| Compound | Space group | System | Theory | Remark | Highest-frequency Γ mode without LO–TO splitting [1/cm] | experimental value |
|---|---|---|---|---|---|---|
| Al<sub>8</sub>CoFeHf<sub>2</sub> | I4/mmm, no. 139 | - | PET-OMat-S (machine-learned potential) | without LO-TO splitting | 412 | - |
| AlGa<sub>3</sub>In<sub>2</sub>N<sub>6</sub> | P3m1, no. 156 | - | DFT-PBEsol | without LO-TO splitting | 780 | - |
| Cd2SeTe | I-42d | at 1.5 GPa | SevenNet-0+D3(BJ) (machine-learned potential) | without LO-TO splitting | 189 | - |
| SiGe7 | P-4m2 | at 2 GPa | DFT (LDA) | without LO-TO splitting | 406 | - |
| vanadium dioxide | Fm-3m, no. 225 | in the unit cell of CrO<sub>2</sub> | DFT-r2SCAN | without LO-TO splitting | 599 | unstrained VO2 (low-temperature phase, P21/c): highest zone-centre phonon = 710 cm⁻¹ (infrared-active, E perpendicular to a_m, infrared spectroscopy) |
| Ga<sub>6</sub>InP<sub>7</sub> | R3m, no. 160 | -2% isotropic strain within the (0001) plane | DFT-r2SCAN | without LO-TO splitting | 402 | - |
| Ta3Ru | Pm-3n | - | DFT-r2SCAN | without LO-TO splitting | 265 | - |
| HfIn<sub>2</sub>MgO<sub>6</sub> | R3, no. 146 | uniaxial strain ε = -4.5% along [11-20] | DFT-HSE06 | without LO-TO splitting | 690 | - |
| Mg3TiPd4 | P4/mmm | - | PET-OMat-S (machine-learned potential) | without LO-TO splitting | 278 | - |
| AgZn4 | C2/m | - | DFT-HSE06 | without LO-TO splitting | 170 | - |
| IBr | P21/c | at 4 GPa | BEEF-vdW | without LO-TO splitting | 215 | - |
| In2Ga6Se7S | P3m1 | - | PET-MAD-S 1.6+D3(BJ) (machine-learned potential) | without LO-TO splitting | 322 | - |
| SrMgO2 | P3121 | - | MACE-MPA-0 (machine-learned potential) | without LO-TO splitting | 597 | - |
| HgPSb | Cm, no. 8 | uniaxial strain ε = +0.8% along [010] | r2SCAN+D3(BJ) | without LO-TO splitting | 352 | - |
| CuSnBi | F-43m | - | DFT-PBEsol | without LO-TO splitting | 113 | - |
| CuPtW | P4/nmm, no. 129 | +2% isotropic strain within the (110) plane | DFT-PBEsol | without LO-TO splitting | 222 | - |